Compound & Space group & System & Theory & Remark & Result \\
\hline
an N vacancy near the interface of pseudomorphic Al0.5Ga0.5N on GaN(0001) & - & 6.1 Å into the Al0.5Ga0.5N from interface 1, the Ga face, (0001), of GaN against Al0.5Ga0.5N, at a site bonded to 2 Al + 2 Ga & HSE & one site in one model; this method missed its lab check & isotropic Ga-69 hyperfine coupling of the atom with the most spin (charge state 0) 1975.4 MHz \\
the aqueous cleavage of the Si-Br bond of Si(SiH3)3-Br (a cluster model of silicon after a halogen's etch) by F⁻ & - & 1 further explicit water, etchant at 1 mol/L, associative path & r²SCAN-D4/SMD//B3LYP-D4 & this method missed its lab check; no saddle was found, so a constrained structure stands in for it; with so few waters the separated reactants lie too high, so the etchant seems too reactive & Gibbs energy of the second transition state relative to the separated reactants (Si-Br breaks, 25 °C) -71.2 kJ/mol \\
amorphous HfO2 on amorphous In2O3 & - & O atom (bonded to 3 In at 2.04 to 2.11 Å; 2.9 Å from the defect's centre; 3.2 Å into the amorphous In2O3 from the interface) at an In vacancy with added 3 H (charge 0; 3.4 Å into the amorphous In2O3 from the interface) in a stack & PBEsol ΔSCF on HSE06 geometries & atoms' shifts narrowly missed their lab check; one small model of the interface; includes a wider rearrangement of the stack & core-level O 1s binding-energy shift (relative to the same atom without the defect) -0.16 eV; initial-state part of the O 1s shift (relative to the same atom without the defect) -0.22 eV; final-state (screening) part of the O 1s shift (relative to the same atom without the defect) 0.06 eV \\
freestanding HfO$_{2}$ membrane with ($\bar{1}$11) faces and 6 cation layers, derived from the monoclinic P21/c polymorph & - & with 2 H2O taken up on each face, doped with 1 La for Hf and 1 interstitial H per 44 Å² cell, dopants in the middle layers & LDA on r²SCAN+rVV10 geometries & not checked against measurements & solution energy (taking up hexagonal La2O3 and H2O and giving off monoclinic HfO2) 0.654 eV per La \\
melt-quenched amorphous InGaZnO$_{4}$ (quench rate 3 K/ps) & - & O atom (bonded to 2 Ga and 1 Zn; 2.89 Å from the defect) at an O vacancy (charge +2; the missing O was bonded to 1 In and 1 Ga; nearest metals In at 2.3 Å, Zn at 2.9 Å, Ga at 3.1 Å, In at 3.2 Å and In at 3.3 Å) & LAK on r²SCAN geometries & such values missed their lab check; a learned potential made the glass; includes a lasting rearrangement of the glass & quadrupole coupling C_Q of ¹⁷O 4.92 MHz \\
S/W(110) with 3.5 S atoms nm⁻² adsorbed on the originally clean surface & - & A = 0.85 nm² per surface cell & RPBE//r²SCAN+rVV10 & r2SCAN+rVV10 missed its lab check on level shifts & work function 4.61 eV; change in work function from the unmodified surface -0.04 eV \\
titanium trialuminide & I4/mmm & D0₂₂, ideal shear in the (010)[100] system, relaxed (other stresses zero) & RPBE & not checked against measurements & engineering shear strain at the peak stress 24.5 % \\
ZrO$_{2}$:Sn (Pca2₁, Sn on 6.25% of cation sites) & - & polar-phase (001) in-plane lattice, ε$_{∥}$ = +2%, this phase in its lowest-energy epitaxial orientation, single quasirandom Zr$_{30}$Sn$_{2}$O$_{64}$ supercell & r²SCAN & not checked against measurements & energy relative to the polar Pca21 film -12.3 meV per formula unit \\
antiparallel bilayer of CdI2-type ZnBr2 on PtSe2 with its upper layer shifted 7/12 of the cell's long diagonal from AbC CbA stacking & - & lateral sites named A, B, C from below, anions in upper case, cations in lower case, layers strained to a common in-plane lattice, AbC AcB at 1/3 & r²SCAN+rVV10 & not checked against measurements & energy relative to AbC AcB stacking 3.46 meV per unit cell; interlayer spacing between the facing atomic planes 3.307 Å; electrostatic potential step (vacuum above minus below) 140.3 mV \\
pristine Mo(100) after an uptake of 10.1 Cl atoms nm⁻² & - & recoil ejection of Cl from the surface, one trajectory with 3.985 eV imparted along the outward normal to the topmost atom, Cl, held to the surface by 2 Cl-Mo bonds, 0.79 nm² surface cell at 0 K & r²SCAN molecular dynamics & - & greatest force pulling the Cl back 2.01 eV/Å; rise of the Cl at the greatest force 0.58 Å; angle of its flight from the normal (as the Cl comes clear) 0 degrees; kinetic energy of its lateral motion (as the Cl comes clear) 0.00 eV; kinetic energy of the slab (as the Cl comes clear) 0.36 eV; largest displacement in the slab (as the Cl comes clear) 0.30 Å \\
the aqueous cleavage of the Ge-Si bond of Ge(SiH3)2(OH)-SiH3 (a cluster model of SiGe) by HF2⁻ with NH4⁺ & - & 3 further explicit waters, etchant at 1 mol/L, its parts already together, direct path with no adduct & LC-ωPBE-D3(BJ)/SMD//B3LYP-D4 & this method missed its lab check; no saddle was found, so a constrained structure stands in for it; in ωB97M-V/SMD it lies below a neighboring minimum, so is no barrier from that side & Gibbs energy of the first transition state relative to the separated reactants (Ge-F forms and Ge-Si breaks, 25 °C) 170.8 kJ/mol \\
Be substituted at the Ru position in non-crystalline Ru$_{50}$Ta$_{50}$ & - & site average & PBEsol on r²SCAN geometries & not checked against measurements; a learned potential made the glass; only 2 sites gave a value & substitution energy (against bulk Be and bulk Ru) -0.14 eV \\
cubic yttrium sesquioxide & Ia$\bar{3}$ & Zr incorporated on the Y sublattice, Y site with O coordination number 6 and average bond distance 2.28 Å, supercell moment 1 μB for charge 0, 0 μB for charge -1, metastable atomic arrangement for charge 0 & HSE06 + one-dimensional multiphonon theory & such values missed their lab check badly, and real capture can be far faster & direct multiphonon capture cross-section at 300 K (electron capture at charge 0) 1.6e-15 cm²; direct multiphonon capture cross-section at 150 K (electron capture at charge 0) 4.3e-16 cm²; direct multiphonon capture cross-section at 450 K (electron capture at charge 0) 3e-15 cm²; direct multiphonon capture coefficient at 300 K (electron capture at charge 0) 2.5e-08 cm³/s; activation energy of the capture cross-section near 300 K (electron capture at charge 0) 0.05 eV \\
gaseous SiH3(iPr-amd) & - & name: (N,N'-diisopropylacetamidinato)silane & G0W0@ωB97X-D3(BJ)//ωB97X-D3(BJ) & - & binding energy of occupied level 7 (counted from the highest, with levels of like energy grouped) 12.7 eV; binding energy of occupied level 8 (counted from the highest, with levels of like energy grouped) 12.9 eV; binding energy of occupied level 9 (counted from the highest, with levels of like energy grouped) 13.1 eV; binding energy of occupied level 10 (counted from the highest, with levels of like energy grouped) 13.6 eV; binding energy of occupied level 11 (counted from the highest, with levels of like energy grouped) 13.7 eV; binding energy of occupied level 12 (counted from the highest, with levels of like energy grouped) 14.0 eV \\
α-cristobalite SiO2(101) with 4.9 single silanols per nm² & - & band of the bend of OH bonded to Si (mixed with the Si-O stretch of OH bonded to Si; 2 modes per cell) at the reacting site before the step O-HfBr3* + NH3 → O-HfBr2(NH2)* + HBr (earlier: HfBr4 binds at O-H and loses Br as HBr), 1.6 nm² cell & r²SCAN+rVV10 & - & share of the named motion in the band 68 % \\
a-InGaO (In:Ga = 2:1) & - & O atom (bonded to 3 Ga; 3.45 Å from the defect) at an O vacancy (charge +2; the missing O was bonded to 3 Ga; nearest metals Ga at 2.2 Å, Ga at 2.5 Å, Ga at 2.6 Å, Ga at 2.8 Å and Ga at 3.1 Å) & HSE06 on r²SCAN geometries & such values missed their lab check; a learned potential made the glass; the structure isn't a minimum in HSE06 & quadrupole coupling C_Q of ¹⁷O 6.88 MHz \\